Simulation summary

PBE0-D3(BJ)//ωB97X-D3(BJ) predicts that the gas-phase dissociative ionization e⁻ + Ru(EtCp)Et(CO)2 → Ru(EtCp)(CO)2⁺ (rearranged) + C2H5 + 2 e⁻ (remark: not checked against measurements) has a thermochemical reaction threshold ΔE(0 K) of 8.79 eV. r2SCAN-D4//ωB97X-D3(BJ) predicts that electron-impact ion-pair formation from gas-phase CFCl2 giving CCl2⁺ and F⁻ (remark: not checked against measurements) has a thermochemical reaction threshold ΔE(0 K) of 10.01 eV. r2SCAN-D4//ωB97X-D3(BJ) gives the dissociation of an isolated HfHCl molecule into HfH and Cl⁻ upon capture of a free electron (remark: not checked against measurements) a thermochemical reaction threshold ΔE(0 K) of 1.75 eV. CCSD(T)//ωB97X-D3(BJ) predicts that the dissociation of an isolated CoOBr molecule into CoO and Br⁻ upon capture of a free electron (remark: not checked against measurements) has a thermochemical reaction threshold ΔE(0 K) of 0.18 eV. ωB97M-V//ωB97X-D3(BJ) predicts that the dissociation of an isolated SOBr2 molecule into SOBr and Br⁻ upon capture of a free electron (remark: not checked against measurements) has a thermochemical reaction threshold ΔE(0 K) of -1.73 eV. CCSD(T)//ωB97X-D3(BJ) gives the gas-phase dissociative ionization e⁻ + BMe2(PH3) → BMe2 + PH3⁺ + 2 e⁻ (remark: not checked against measurements) a thermochemical reaction threshold ΔE(0 K) of 10.69 eV. r2SCAN-D4//ωB97X-D3(BJ) predicts that the gas-phase dissociative electron attachment e⁻ + Si(O)HBr → SiOBr + H⁻ (remark: not checked against measurements) has a thermochemical reaction threshold ΔE(0 K) of 2.61 eV. PBE0-D3(BJ)//ωB97X-D3(BJ) predicts that the reaction Ni(C2H4)(CO)3(g) + e⁻ → Ni(CO)3(g) + C2H4⁺(g) + 2e⁻ (remark: not checked against measurements) has a thermochemical reaction threshold ΔE(0 K) of 10.91 eV.